First-principles data

orthorhombic BaSrMg6Ag4 [#47], 1 + 1 superlattice by GGA-PBEsol → theoretical band gap 0.00 eV
tetragonal DyCuOTe [#129] by HSE (remark: doubtful) → theoretical band gap 1.96 eV